r2SCAN run on hexagonal hafnium metal (Hf) (P6₃/mmc, no. 194), 1/3[21̄1̄0](0001) slip (remark: not checked against measurements; the true top may lie between two points) finished: unstable stacking fault energy (also relaxed sideways) = 505 mJ/m², fraction of the slip at the energy's maximum (also relaxed sideways) = 0.33
PBEsol on r2SCAN geometries run on cubic boron monophosphide (BP) (F4̄3m, no. 216), 1/2[11̄0](111) slip, on the shuffle plane (remark: not checked against measurements) finished: unstable stacking fault energy (relaxed only along the normal) = 3481 mJ/m²
PBEsol on r2SCAN geometries run on AuSn (P63/mmc), slip by [0001] on (11-20), between atomic planes 2.18 Å apart (remark: not checked against measurements) finished: unstable stacking fault energy (relaxed only along the normal) = 516 mJ/m²
r2SCAN run on orthorhombic tricopper germanide (Cu₃Ge) (Pmmn, no. 59), slip along [100] on the (010) plane, interplanar spacing at the slip plane 2.08 Å, lattice parameters b < c < a (remark: not checked against measurements) finished: unstable stacking fault energy (relaxed only along the normal) = 649 mJ/m², fraction of the slip at the energy's maximum (relaxed only along the normal) = 0.27, greatest restoring stress (relaxed only along the normal) = 7.72 GPa
LDA on r2SCAN geometries run on cubic boron nitride (BN) (F4̄3m, no. 216), 1/6[112̄](111) slip, glide set, free-electron concentration of 2×10²⁰ cm⁻³ (remark: not checked against measurements) finished: unstable stacking fault energy (relaxed only along the normal) = 3739 mJ/m², fault energy after the whole slip (relaxed only along the normal) = 202 mJ/m²
HSE06 on r2SCAN geometries run on cubic indium monoantimonide (InSb) (F4̄3m, no. 216), 1/2[11̄0](110) slip (remark: not checked against measurements; the cell has little or no gap) finished: unstable stacking fault energy (relaxed only along the normal) = 933 mJ/m²
HSE06 on r2SCAN geometries run on hexagonal aluminium nitride (AlN) (P6₃mc, no. 186), 1/3[1̄1̄23](112̄2) slip, interplanar spacing 1.01 Å at the slip plane (remark: not checked against measurements) finished: unstable stacking fault energy (relaxed only along the normal) = 3964 mJ/m²
PBEsol on r2SCAN geometries run on cubic gold (Au) (Fm3̄m, no. 225), 1/2[11̄0](111) slip (remark: not checked against measurements) finished: unstable stacking fault energy (relaxed only along the normal) = 290 mJ/m²
RPBE on r2SCAN geometries run on Al3Sc (Pm-3m), slip by 1/2[1-10] on (111), between atomic planes 2.36 Å apart (remark: not checked against measurements) finished: unstable stacking fault energy (relaxed only along the normal) = 847 mJ/m², fault energy after the whole slip (relaxed only along the normal) = 485 mJ/m²
PBEsol on r2SCAN geometries run on cubic germanium (Ge) (Fd3̄m, no. 227), 1/6[112̄](111) slip, glide set, hole-doped to 2×10²⁰ h⁺/cm³ (remark: not checked against measurements) finished: unstable stacking fault energy (relaxed only along the normal) = 1459 mJ/m², fault energy after the whole slip (relaxed only along the normal) = 68.5 mJ/m²
RPBE on r2SCAN geometries run on orthorhombic titanium digermanide (TiGe₂) (Fddd, no. 70), 1/2[11̄0](001) slip, slip between adjacent atomic layers 2.19 Å apart, cell setting with b < a < c (remark: not checked against measurements) finished: unstable stacking fault energy (also relaxed sideways) = 973 mJ/m²
PBEsol on r2SCAN geometries run on cubic elemental silicon (Si) (Fd3̄m, no. 227), 1/6[112̄](111) slip, glide set, hole-doped to 10×10²⁰ h⁺/cm³ (remark: not checked against measurements) finished: unstable stacking fault energy (relaxed only along the normal) = 1512 mJ/m², fault energy after the whole slip (relaxed only along the normal) = 24.6 mJ/m²